{"compound": "aqueous conversion of [Co(C7H6N2)(OH)(H2O)3]⁺ (trigonal bipyramidal, quartet, ligand bound by 1 ring N, protonated at ring N) to [Co(C7H6N2)(OH)(H2O)2]⁺ (tetrahedral, quartet, ligand bound by 1 ring N, protonated at ring N)", "system": "balanced by liquid water; ligand, in any protonation state: benzimidazole", "method": "PBE0-D3(BJ)/SMD//B3LYP-D4 with no outer waters", "remark": "not checked against measurements", "ΔG° at 25 °C [kJ/mol]": -3.3}
{"compound": "aqueous conversion of [TaO(C2H4NO2)(OH)4]²⁻ (octahedral, singlet, ligand bound by 1 amine N) to [TaO(C2H4NO2)(OH)4]²⁻ (octahedral, singlet, ligand bound by 1 carboxyl O)", "system": "ligand, in any protonation state: glycinate", "method": "ωB97M-V/SMD//B3LYP-D4 with 12 explicit outer waters and a learned potential's vibrations", "remark": "not checked against measurements; unsure by about 10 kJ/mol", "ΔG° at 25 °C [kJ/mol]": 0.0}
{"compound": "aqueous conversion of [Ba(C6H4O2)(OH)(H2O)6]⁻ (distorted capped square antiprismatic, singlet, ligand bound by 2 phenolic O) to [Ba(C6H4O2)(OH)(H2O)5]⁻ (dodecahedral, singlet, ligand bound by 2 phenolic O)", "system": "balanced by liquid water; ligand, in any protonation state: catecholate", "method": "LC-ωPBE-D3(BJ)/SMD//B3LYP-D4 with no outer waters", "remark": "not checked against measurements", "ΔG° at 25 °C [kJ/mol]": 0.6}
{"compound": "the aqueous conversion of [La(C2O4)(OH)(H2O)5] (distorted dodecahedral, singlet, ligand bound by 2 carboxyl O) to [La(C2O4)(OH)(H2O)4] (pentagonal bipyramidal, singlet, ligand bound by 2 carboxyl O)", "system": "balanced by liquid water; ligand, in any protonation state: oxalate", "method": "r2SCAN-D4/SMD//B3LYP-D4 with no outer waters", "remark": "not checked against measurements", "ΔG° at 25 °C [kJ/mol]": -1.5}
{"compound": "aqueous conversion of [NiF4(H2O)2]⁻ (octahedral, doublet) to [NiF4(H2O)]⁻ (square pyramidal, doublet)", "system": "reaction balanced with liquid water", "method": "LC-ωPBE-D3(BJ)/SMD//B3LYP-D4 with no outer waters", "remark": "not checked against measurements", "ΔG° at 25 °C [kJ/mol]": 6.4}
{"compound": "the aqueous conversion of [Ag(C2O4)2]³⁻ (roughly T-shaped, singlet, ligand bound by 3 carboxyl O) to [Ag(C2O4)2]³⁻ (tetrahedral, singlet, ligand bound by 4 carboxyl O)", "system": "ligand, in any protonation state: oxalate", "method": "LC-ωPBE-D3(BJ)/SMD//B3LYP-D4 with no outer waters", "remark": "not checked against measurements", "ΔG° at 25 °C [kJ/mol]": -1.7}
{"compound": "aqueous conversion of [Cu(C8H4O4)(H2O)2]⁻ (T-shaped, singlet, ligand bound by 1 carboxyl O) to [Cu(C8H4O4)(H2O)3]⁻ (tetrahedral, singlet, ligand bound by 1 carboxyl O)", "system": "balanced by liquid water; ligand, in any protonation state: phthalate", "method": "PBE0-D3(BJ)/SMD//B3LYP-D4 with no outer waters", "remark": "not checked against measurements", "ΔG° at 25 °C [kJ/mol]": 4.6}
{"compound": "aqueous conversion of [Sr(C3H3O4)(H2O)6]⁺ (dodecahedral, singlet, ligand bound by 2 carboxyl O, protonated at carboxyl O) to [Sr(C3H3O4)(H2O)7]⁺ (square antiprismatic, singlet, ligand bound by 1 carboxyl O, protonated at carboxyl O)", "system": "balanced by liquid water; ligand, in any protonation state: malonate", "method": "PBE0-D3(BJ)/SMD//B3LYP-D4 with no outer waters", "remark": "not checked against measurements", "ΔG° at 25 °C [kJ/mol]": 1.6}